Simulation summary

| formula | symmetry | theory | net magnetic moment μ [μB/atom] |
|---|---|---|---|
| W2TaReS8 | P-6m2 | PBE+D3(BJ) | 0.05 |